First-principles data

When cyclo[C(C)CHCHC(CC)CHCH]* → cyclo[C(C)CCHC(CC)CHCH]* + H* on Ru(0001) is calculated with harmonic transition-state theory on r2SCAN+rVV10//rev-vdW-DF2 (remark: the same calculation in rev-vdW-DF2 missed its lab check on barriers), the 200 °C forward rate constant, log10(k/s⁻¹) is 4.7, the 300 °C forward rate constant, log10(k/s⁻¹) is 6.2, the 400 °C forward rate constant, log10(k/s⁻¹) is 7.3 and the log10 of the reverse reaction rate per site in s⁻¹ at unit coverages and 300 °C is 7.6.

We ran harmonic transition-state theory on optB88-vdW//rev-vdW-DF2 on the reaction SiHOC(CH3)(CHC(CH3)(O))* → SiOC(CH3)(CHC(CH3)(O))* + H* on Mo(110) (remark: the same calculation in rev-vdW-DF2 missed its lab check on barriers) and found that its 200 °C forward rate constant, log10(k/s⁻¹) is 9.3, its 300 °C forward rate constant, log10(k/s⁻¹) is 9.9, its 400 °C forward rate constant, log10(k/s⁻¹) is 10.4 and its log10 of the reverse reaction rate per site in s⁻¹ at unit coverages and 300 °C is 8.8.

We ran harmonic transition-state theory on rev-vdW-DF2 on the dissociation of adsorbed Mo(NH$_3$)F into adsorbed Mo(NH$_3$) and F on Mo/N-terminated β-Mo$_2$N(001) (remark: this method missed its lab check on barriers) and found that its 200 °C forward rate constant, log10(k/s⁻¹) is 6.9, its 300 °C forward rate constant, log10(k/s⁻¹) is 7.8 and its 400 °C forward rate constant, log10(k/s⁻¹) is 8.5.

When Ni(CH$_2$CHCH$_2$)(a) → Ni(a) + CH$_2$CHCH$_2$(a) on the NiSi$_2$(111) surface terminated by Si is calculated with harmonic transition-state theory on optB88-vdW//rev-vdW-DF2 (remark: the same calculation in rev-vdW-DF2 missed its lab check on barriers; the saddle is mainly another motion than the bond's breaking), the 200 °C forward rate constant, log10(k/s⁻¹) is 4.0, the 300 °C forward rate constant, log10(k/s⁻¹) is 5.5, the 400 °C forward rate constant, log10(k/s⁻¹) is 6.5 and the log10 of the reverse reaction rate per site in s⁻¹ at unit coverages and 300 °C is 8.5.

We ran harmonic transition-state theory on optB88-vdW//rev-vdW-DF2 on dissociation of adsorbed CH$_2$CC into CHCC* and H* on Si-terminated TaSi$_2$(10-12) (remark: the same calculation in rev-vdW-DF2 missed its lab check on barriers) and found that its 200 °C forward rate constant, log10(k/s⁻¹) is 6.4, its 300 °C forward rate constant, log10(k/s⁻¹) is 7.5 and its 400 °C forward rate constant, log10(k/s⁻¹) is 8.4.

We ran harmonic transition-state theory on rev-vdW-DF2 on Ti(NH)I* → Ti(HI)N* on N/Ti-terminated TiN(100) (remark: this method missed its lab check on barriers) and found that its 200 °C forward rate constant, log10(k/s⁻¹) is -17.6, its 300 °C forward rate constant, log10(k/s⁻¹) is -12.2, its 400 °C forward rate constant, log10(k/s⁻¹) is -8.3 and its log₁₀ of the backward rate constant k$_b$ (s⁻¹) at 300 °C is 10.7.

When RhF$_6$* + BH$_2$* → RhF$_5$* + BH$_2$F* on Rh(111) is calculated with harmonic transition-state theory on optB88-vdW//rev-vdW-DF2 (remark: the same calculation in rev-vdW-DF2 missed its lab check on barriers; further bonds break past the saddle), the log10 of the forward rate coefficient in s⁻¹ per surface site at 200 °C, for unit coverages of the reactants is 9.0, the log10 of the forward rate coefficient in s⁻¹ per surface site at 300 °C, for unit coverages of the reactants is 9.7, the log10 of the forward rate coefficient in s⁻¹ per surface site at 400 °C, for unit coverages of the reactants is 10.2 and the log10 of the reverse reaction rate per site in s⁻¹ at unit coverages and 300 °C is 1.4.

We ran harmonic transition-state theory on rev-vdW-DF2 on the reaction Ir(C2H4)2(Cp)* → Ir(cyclo[CCHCHCHCH])(C2H4)2* + H* on Al/Ir-terminated IrAl(110) (remark: this method missed its lab check on barriers) and found that its 200 °C forward rate constant, log10(k/s⁻¹) is 12.7, its 300 °C forward rate constant, log10(k/s⁻¹) is 12.6, its 400 °C forward rate constant, log10(k/s⁻¹) is 12.6, its log10 of the reverse reaction rate per site in s⁻¹ at unit coverages and 300 °C is -5.1 and its log10 of the probability of reaction per surface impingement from the gas at 300 °C is -0.1.